Computed values

| Compound | Functional | Result |
|---|---|---|
| I4/mcm Ta2Si(112) on Fm-3m Ag(111) | r2SCAN+rVV10 | ideal work of separation (W_sep) 2.67 J/m²; minimum interfacial distance 2.56 Å; ΔΦ (Ta2Si relative to Ag) -0.366 eV |
| SiO2(001) [P4_12_12]/SrO(100) [Fm-3m] stack | r2SCAN+rVV10 | ideal work of separation (W_sep) 2.63 J/m²; minimum interfacial distance 1.69 Å; interfacial dipole energy 3.99 eV |